Computed values

compound & case & functional & remark & interaction potential at an internuclear distance of 3 Å [eV] & interaction potential at an internuclear distance of 3.25 Å [eV] & interaction potential at an internuclear distance of 3.5 Å [eV] \\
\hline
argon–krypton neutral-atom pair in isolation & ΔE = E$_{pair}$ − ΣE_atom, lowest electronic state identified & scalar-relativistic PBE0 & the same calculation in r2SCAN missed its lab check on noble gases' repulsion below 80 eV & 0.193 & 0.070 & 0.021 \\